MgTe (R3m), under an applied pressure of 2 GPa | r2SCAN meta-GGA | frequency of the lowest Γ-point optical mode (negative values denote imaginary frequencies) 33.93 cm^-1 | mean κ$_{lat}$ (T = 300 K) 9.399 W/mK | phonon thermal conductivity κ$_{ph}$ in the plane normal to c at room temperature 9.413 W/mK | c-axis lattice thermal conductivity at room temperature 9.370 W/mK | average lattice thermal conductivity of the isotopically pure crystal at room temperature 9.759 W/mK